Simulation summary

Within HSE12s, a Co1 Ge1 Sc1(10-10) slab (P-62m) (22.0 Å thick film) is found to have a computed bandgap energy of 0.00 eV.
Within MS-B86bl, a thin (001)-oriented layer of Co3 Fe4 (approx. thickness: 10 Å, orientation: {100} (parent cubic basis), substitution: Mn for outermost Fe) is found to have a workfunction of 3.60 eV.
The (110) surface of YPtPdIn (F-43m) (4.7 Å film) was studied in HSE06 (remark: doubtful: it includes the strain energy of another functional's geometry), where its specific surface energy equals 0.98 J/m2.
a Ge1 La1 Rh1(001) slab (C2/m) (10.4 Å thick film) was studied in PBEsol, where its workfunction equals 2.55 eV.
The (001) surface of FePd3Cu (Cmcm) (7.7 Å film) was studied in GAM, where its density of states within about 0.2 eV of the Fermi energy equals 0.781 states/eV per atom, its spin polarisation in the vicinity of the Fermi level equals -65.25 % and its largest single-site spin moment (m_max) equals 3.419 μB.
Within r2SCAN, a Cr5 Fe3(010) slab (Cmmm) (7.9 Å thick film) (remark: doubtful) is found to have an average nearest-neighbor distance of 2.434 angstrom, a film thickness (nucleus to nucleus) of 6.574 angstrom and a shortest interatomic distance d_min of 2.344 angstrom.
a Ga1 Mg1(11-20) slab (P-6m2) (4.7 Å thick film) was studied in PBEsol, where its density of states within about 0.2 eV of the Fermi energy equals 0.394 states/eV per atom.
Nb1 S2 Se2 Sn1 (P-3m1) was studied in r2SCAN+D3(BJ), where its a-axis length equals 3.582 angstrom and its cell length c equals 12.10 angstrom.